Sc3As2S [Immm, no. 71], biaxially strained by -2% in the (100) plane
functional: hybrid DFT (HSE06)
remark: doubtful: the average over energy may be far from the value at the Fermi level itself, and can even change the other way
density of states within about 0.2 eV of the Fermi level: 0.220 states/eV per atom

Y3Ag4InSe8 [C2/m, no. 12], keeping the Y3Ag4InS8 lattice
functional: M05
calculated smallest direct gap: 2.359 eV

Pt5GaP [P4/mmm, no. 123], keeping the Pt5SnP lattice
functional: vdW-DF3-opt1
density of states within about 0.2 eV of the Fermi level: 0.195 states/eV per atom

Nb2Ir3 [Immm, no. 71]
functional: DFT (r2SCAN)
density: 16.23 g/cm³
mean distance to the nearest neighbour: 2.750 Å
lattice constant a: 2.831 Å
lattice constant b: 3.833 Å
lattice constant c: 14.38 Å
mean distance from the Ir site to its 12 nearest neighbours: 2.803 Å